Calculated properties

DFT-r2SCAN gives a 2D sheet of BiSbTe3 an ionization energy of 5.25 eV. DFT-PBEsol predicts that a 2D sheet of BiSbSeTe2 (-3% biaxial strain in its plane) (remark: doubtful) has an ionization energy of 4.86 eV. DFT-PBE predicts that a 2D sheet of SnSiS2Se2 (remark: doubtful) has an ionization energy of 6.03 eV. DFT-PBE gives a sheet of BiAsSeTe2 (on the lattice of BiInSeTe2) (remark: doubtful) an ionization energy of 5.36 eV. DFT-PBE predicts that a sheet of WTe2 has an ionization energy of 4.69 eV. DFT (LDA) predicts that a 2D sheet of ZnGeBr6 has an ionization energy of 6.96 eV. DFT-HSE06 gives a 2D sheet of GeBi2S2Te2 (remark: doubtful) an ionization energy of 5.94 eV. DFT (LDA) gives a 2D sheet of stannic sulfide an ionization energy of 6.88 eV.